First-principles data

Q: What does DFT-PBEsol give for Ni$_{3}$RuSi$_{8}$ (space group Pm-3m, #221)?
A: The density of states within about 0.4 eV of the Fermi level is 0.243 states/eV per atom.